Simulation summary

r2SCAN+rVV10 gives the ligand transfer F* + BCl3 → Cl* + BFCl2, which hands Cl to a top Zn atom (originally bonded to 5 F) on ZnF$_2$(110) (1.65 nm² slab cell) a length of the new Cl-Zn bond in the product of 2.54 Å.
RPBE on rescaled r2SCAN geometries gives N diffusing interstitially in orthorhombic RhSi (Pnma) (remark: not checked against measurements) a migration barrier for diffusion along [010] (without zero-point energy) of 0.82 eV and a migration barrier for diffusion along [010] (with zero-point energy from r2SCAN) of 0.79 eV.